DFT results

* tin(II) sulfide [#186], constrained to the PbS lattice: rev-vdW-DF2 average nearest-neighbor distance 2.764 Å, mean bond length between the Sn site and its 6 nearest neighbours 3.027 Å
* NaPt4Sb2 [#166], constrained to the NaCu4Sb2 lattice: r2SCAN meta-GGA average nearest-neighbor distance 2.643 Å, Pt-site bond distance averaged over the first neighbor shell 2.855 Å
* rocksalt thallous bromide, constrained to the TlCl lattice: DFT (PBE) average nearest-neighbor distance 3.264 Å, mean bond length between the Br site and its 6 nearest neighbours 3.264 Å
* Ag2BaSe4Ti [#23], +2% equibiaxial strain in (001), other strain components zero: DFT (PBEsol) average nearest-neighbor distance 2.566 Å, minimum first-shell distance around Se 2.410 Å, first-shell Se bond distance (max.) 2.540 Å
* niobium diselenide, 2D form, under an in-plane biaxial strain of +2%: DFT (PBE) average nearest-neighbor distance 2.632 Å, height difference Δz between the highest and lowest atoms 3.313 Å, minimum first-shell distance around Se 2.632 Å, first-shell Se bond distance (max.) 2.632 Å
* HfTa5N6 [P-31m], on the lattice of Ta5MoN6: DFT (PBE) average nearest-neighbor distance 2.225 Å, mean bond length between the Hf site and its 6 nearest neighbours 2.251 Å
* HfSi4TiZr2 [#6], +2.4% equibiaxial strain in (100), other strain components zero: DFT (PBEsol) average nearest-neighbor distance 2.592 Å, minimum first-shell distance around Zr 2.707 Å, first-shell Zr bond distance (max.) 2.956 Å
* GePb2Si [#21], constrained to the Sn2GeSi lattice: DFT (PBEsol) average nearest-neighbor distance 2.780 Å, mean bond length between the Pb site and its 6 nearest neighbours 2.868 Å
* Br4NiSn, 2D form: DFT (PBEsol) average nearest-neighbor distance 2.608 Å, height difference Δz between the highest and lowest atoms 3.160 Å, unit-cell edge length a 3.822 Å, b lattice parameter 7.130 Å, mean bond length between the Sn site and its 6 nearest neighbours 2.951 Å
* Ag2CuSn [#25], uniaxial strain ∥ [010]: +2%, transverse dimensions constant: DFT (PBEsol) average nearest-neighbor distance 2.830 Å, minimum first-shell distance around Cu 2.825 Å, first-shell Cu bond distance (max.) 3.010 Å
* BiPdPtSb [#156], +3.6% shear deformation between [11-20] and [0001]: DFT (PBE) average nearest-neighbor distance 2.777 Å, minimum first-shell distance around Bi 2.841 Å, first-shell Bi bond distance (max.) 2.886 Å
* N2VW [#44], +2% equibiaxial strain in (010), other strain components zero: DFT (PBEsol) average nearest-neighbor distance 2.128 Å, minimum first-shell distance around N 2.125 Å, first-shell N bond distance (max.) 2.151 Å
* BiSbV3 [#166], +1% equibiaxial strain in (0001), other strain components zero: r2SCAN meta-GGA average nearest-neighbor distance 2.685 Å, minimum first-shell distance around Sb 2.758 Å, first-shell Sb bond distance (max.) 2.800 Å
* iron monotelluride, 2D form: DFT (PBE) average nearest-neighbor distance 2.570 Å, height difference Δz between the highest and lowest atoms 3.669 Å, unit-cell edge length a 3.623 Å, mean bond length between the Fe site and its 8 nearest neighbours 2.570 Å
* Mo2Si10W3 [#12], uniaxial strain ∥ [010]: +3%, transverse dimensions constant: DFT (PBEsol) average nearest-neighbor distance 2.593 Å, minimum first-shell distance around W 2.621 Å, first-shell W bond distance (max.) 2.638 Å
* HfCl4 [P2/c], +4.5% shear strain between [010] and [001]: PBE+D3(BJ) average nearest-neighbor distance 2.384 Å, minimum first-shell distance around Cl 2.316 Å, first-shell Cl bond distance (max.) 2.660 Å